Simulation summary

DFT-HSE06 predicts that ordered PbHf0.5Ti0.5O3 (Pmm2) has a computed Eg^dir of 3.645 eV. PET-OMAD-S (machine-learned potential) gives CdZn4S5 (I-4m2) a volume per atom of 20 Å³ per atom.